thermal ALD of ZrSi2 on Si-terminated ZrSi2(021) (axes c < a < b) from ZrBr4, then Si2Cl6, then H2 (doses: 10 Pa for 2 s then 100 Pa for 10 s then 100 Pa for 10 s, with 5 s purges) was studied in a mean-field microkinetic model on RPBE//rev-vdW-DF2 (worse than guessing on published processes) (remark: this model missed its lab check; some by-products' volatility is assumed; no growth of ZrSi2; that may be false, as this functional puts deposition too far uphill), where its net Si GPC at 100 °C equals 0.00 atoms/nm², its net Zr GPC at 100 °C equals 0.00 atoms/nm², its net Si GPC at 200 °C equals 0.00 atoms/nm², its net Zr GPC at 200 °C equals 0.00 atoms/nm², its net Si GPC at 300 °C equals 0.00 atoms/nm² and its net Zr GPC at 300 °C equals 0.00 atoms/nm².
Within a mean-field microkinetic model on RPBE//rev-vdW-DF2 (worse than guessing on published processes), TiI4/SiH4 thermal ALD of TiSi2 on Si/Ti-terminated C54-TiSi2(131) (a < b < c axes) (doses: 10 Pa for 2 s then 100 Pa for 10 s, with 5 s purges) (remark: this model missed its lab check; some by-products' volatility is assumed; saturation is unsure, as dense layers rebuild the surface; etching; that may be false, as this functional puts deposition too far uphill; etching may be this functional's error) is found to have a net Si GPC at 400 °C of -7.4 atoms/nm² and a net Ti GPC at 400 °C of -3.7 atoms/nm².
Within a mean-field microkinetic model on rev-vdW-DF2 (worse than guessing on published processes), thermal ALD of RhSi on Si-terminated MnP-type RhSi(011) (axes b < a < c) from Rh(Me-amd)(CO)2, then SiCl4, then H2 (doses: 10 Pa for 2 s then 100 Pa for 10 s then 100 Pa for 10 s, with 5 s purges, Me-amd: N,N'-dimethylacetamidinate) (remark: this model missed its lab check; growth from the precursor alone may be false; the precursor already loosens a ligand as it lands; the model has no sink for the precursor's carbon, so any that stays limits growth; unlimited, CVD-like growth from an endless supply of gas, off the film's composition, with solid C favoured) is found to have a net Si GPC at 200 °C of 0.00 atoms/nm².
Within a mean-field microkinetic model on optB88-vdW//rev-vdW-DF2 (worse than guessing on published processes), thermal ALD of Mo3Si on Si-terminated Mo3Si(110) from MoOCl4, then SiHCl3, then H2 (doses: 10 Pa for 2 s then 100 Pa for 10 s then 100 Pa for 10 s, with 5 s purges) (remark: this model missed its lab check; some by-products' volatility is assumed; saturation is unsure, as dense layers rebuild the surface; etching, with solid SiO2 favoured; that may be false, as this functional puts deposition too far uphill; the amount may depend on the film's assumed reach; the cycles swing, perhaps falsely, and their mean is taken) is found to have a net Si GPC at 200 °C of -0.029 atoms/nm².